According to r²SCAN, an O atom (bonded to 3 In and 1 Zn at 2.05 to 2.15 Å) in a-InGaZnO4 (low density, 5.53 g/cc) (quenched, defect-free, sample ID 6) (remark: such values missed their lab check; a learned potential made the glass) has a ¹⁷O NMR quadrupolar coupling parameter C_Q of -2.94 MHz and an asymmetry parameter η of the electric field gradient tensor of 0.16. According to LAK on r2SCAN geometries, an O atom (bonded to 2 In and 2 Zn; 2.80 Å from the defect) at an O vacancy (charge +2; the missing O was bonded to 2 In and 2 Zn; nearest metals Zn at 2.3 Å, In at 2.4 Å, Zn at 2.5 Å, In at 2.6 Å and Zn at 3.0 Å) in a-In–Ga–Zn–O with cation ratio In:Ga:Zn = 5:1:6 (remark: such values missed their lab check; a learned potential made the glass) has a ¹⁷O NMR quadrupolar coupling parameter C_Q of -1.97 MHz. At the r²SCAN level, an O atom (bonded to 1 In and 3 Zn at 1.97 to 2.14 Å) in amorphous In-Ga-Zn oxide (In:Ga:Zn = 1:1:2) (defect-free, quenched sample 6) (remark: such values missed their lab check; a learned potential made the glass; the sign means little, as η is near 1) shows a ¹⁷O NMR quadrupolar coupling parameter C_Q of 1.46 MHz and an asymmetry parameter η of the electric field gradient tensor of 0.94. At the HSE06 on r2SCAN geometries level, an O atom (bonded to 3 In and 1 Ga; 2.87 Å from the defect) at an O vacancy holding two H (charge 0; as two H on metals; the missing O was bonded to 4 In; nearest metals In at 1.9 Å, In at 2.4 Å, In at 2.6 Å, In at 3.5 Å and In at 3.6 Å) in a-In–Ga–Zn–O with cation ratio In:Ga:Zn = 2:1:1 (remark: such values missed their lab check; a learned potential made the glass; includes a lasting rearrangement of the glass) shows a ¹⁷O NMR quadrupolar coupling parameter C_Q of 4.05 MHz. According to HSE06 on r2SCAN geometries, an O atom (bonded to 3 In; 3.57 Å from the defect) at interstitial H (charge +1; as a hydroxyl; nearest metals In at 2.5 Å, In at 2.5 Å, In at 2.6 Å, In at 2.7 Å and In at 2.8 Å) in amorphous In2O3 (remark: such values missed their lab check; a learned potential made the glass) has a ¹⁷O NMR quadrupolar coupling parameter C_Q of 5.03 MHz. At the LAK on r2SCAN geometries level, an O atom (bonded to 2 Ga and 1 Zn at 1.81 to 1.97 Å) in a-In–Ga–Zn–O with cation ratio In:Ga:Zn = 1:3:2 (quenched, defect-free, sample ID 7) (remark: such values missed their lab check; a learned potential made the glass) shows a ¹⁷O NMR quadrupolar coupling parameter C_Q of 5.32 MHz. According to LAK on r2SCAN geometries, an O atom (bonded to 2 Ga and 2 Zn; 2.98 Å from the defect) at an O vacancy holding one H (charge -1; as H on metal; the missing O was bonded to 3 In and 1 Ga; nearest metals Ga at 1.6 Å, In at 2.2 Å, In at 2.4 Å, In at 2.5 Å and Ga at 3.4 Å) in amorphous In-Ga-Zn oxide (In:Ga:Zn = 2:1:2) (remark: such values missed their lab check; a learned potential made the glass; the structure isn't a minimum in HSE06; it may ionize in a larger cell; metals trap two of the electrons, and in HSE06 such forms are almost never as stable as charge +1) has a ¹⁷O NMR quadrupolar coupling parameter C_Q of 2.29 MHz.